Calculated properties

- NiSc2 (Pnma): DFT (r2SCAN) product of resistivity and electron mean free path along the least favourable axis 30.7 ×10⁻¹⁶ Ω m²
- Co4La3Ni2 (C2/m): DFT (r2SCAN) product of resistivity and electron mean free path along the least favourable axis 51.4 ×10⁻¹⁶ Ω m²